Computed values

We ran r²SCAN+rVV10 with HSE06 band edges on Fm-3m Ar(110) on Imma Zn2SnO4(100) [spinel (110)] and found that its valence-band offset (Ar minus Zn₂SnO₄) is -4.11 eV and its conduction-band offset (Ar minus Zn₂SnO₄) is 3.48 eV.